Computed values

| Crystal | System | Theory | Remark | Result |
|---|---|---|---|---|
| clean Pt(111) | one impact of a neutral 6.8 eV Xe atom, 45° off normal, 0 K slab, initial line of flight 1.30 and 0.93 Å from two Pt atoms of the top layer, depth z positive into the slab from the outermost host atom | r²SCAN molecular dynamics | one trajectory, not a mean | kinetic energy of the slab (at 128.1 fs) 0.88 eV; kinetic energy of the slab (at 134.1 fs) 1.31 eV; kinetic energy of the slab (at 193.7 fs) 1.41 eV; kinetic energy of the slab (at 250 fs) 1.04 eV; kinetic energy of the slab (at 305.7 fs) 1.14 eV; kinetic energy of the slab (at 361.9 fs) 1.68 eV |
| HfO₂(-111) (monoclinic, clean surface) | one impact of a neutral 25 eV H atom, incident along the normal, aimed at a point 0.1 Å from the highest Hf atom, on a line that passes 1.69 Å from O at the top and 0.10 Å from Hf 0.9 Å below the top, slab at 0 K, depths below the host's highest atom, negative above it | r²SCAN molecular dynamics | one trajectory, not a mean | kinetic energy of the slab (at 5.7 fs) 0.47 eV; kinetic energy of the slab (at 6.6 fs) 0.56 eV; kinetic energy of the slab (at 7.6 fs) 0.56 eV; kinetic energy of the slab (at 8.5 fs) 0.56 eV; kinetic energy of the slab (at 9.4 fs) 0.55 eV; kinetic energy of the slab (at 49.6 fs) 0.20 eV |
| clean W(100) | one impact of a neutral 8 eV He atom, incidence ⊥ surface, top-layer W 1.63 Å off the incident axis, another W 1.06 Å off it at depth 1.5 Å, slab T = 0 K, depth from the top host atom (+ below, − above) | r²SCAN molecular dynamics | one trajectory, not a mean | kinetic energy of the slab (at 23.4 fs) 0.14 eV; kinetic energy of the slab (at 26.6 fs) 0.31 eV; kinetic energy of the slab (at 39.5 fs) 0.72 eV; kinetic energy of the slab (at 48.3 fs) 0.70 eV; kinetic energy of the slab (at 52 fs) 0.63 eV; kinetic energy of the slab (at 59.2 fs) 0.47 eV |
| clean Mo(110) | one impact of a neutral 15 eV Ar atom, normal incidence, aimed 0.1 Å from the center of the widest gap in the top layer, impact parameters 1.56 and 1.72 Å to two top-layer Mo atoms, slab temperature 0 K, depth measured from the topmost host atom (negative above it) | r²SCAN molecular dynamics | one trajectory, not a mean | kinetic energy of the slab (at 187.1 fs) 4.61 eV |
| clean Cu(111) | one impact of a neutral 75 eV Ar atom, normal incidence, aimed 0.1 Å from the topmost Cu atom, impact parameters 0.10 Å to top-layer Cu and 1.36 Å to Cu lying 2.1 Å below the top, slab temperature 0 K, depth measured from the topmost host atom (negative above it) | r²SCAN molecular dynamics | the pseudopotentials make the closest collision's repulsion too high; one trajectory, not a mean | kinetic energy of the slab (at 0.7 fs) 0.00 eV; kinetic energy of the slab (at 4.1 fs) 0.00 eV; kinetic energy of the slab (at 7.5 fs) 0.00 eV; kinetic energy of the slab (at 10.9 fs) 0.00 eV; kinetic energy of the slab (at 14.5 fs) 0.49 eV; kinetic energy of the slab (at 17 fs) 12.53 eV |
| C(0001) (graphite) | one impact of a neutral 14 eV Ar atom, 60° off normal, 0 K slab, initial line of flight 1.38 and 1.31 Å from two C atoms of the top layer, depth z positive into the slab from the outermost host atom | r²SCAN molecular dynamics | one trajectory, not a mean | kinetic energy of the slab (at 43.9 fs) 0.98 eV; kinetic energy of the slab (at 51.4 fs) 1.55 eV; kinetic energy of the slab (at 70.5 fs) 1.98 eV; kinetic energy of the slab (at 89.8 fs) 1.89 eV; kinetic energy of the slab (at 118.5 fs) 1.63 eV; kinetic energy of the slab (at 137.7 fs) 2.05 eV |
| Si(100)-(2×1):Cl with one Cl per dimer Si atom | one impact of a neutral 35 eV Ar atom, incident along the normal, aimed at a point 0.1 Å from the highest atom, which is Cl, on a line that passes 0.10 Å from Cl 1.9 Å above the top and 0.67 Å from Si at the top, slab at 0 K, depths below the host's highest atom, negative above it | r²SCAN molecular dynamics | one trajectory, not a mean | kinetic energy of the slab (at 522.4 fs) 7.03 eV |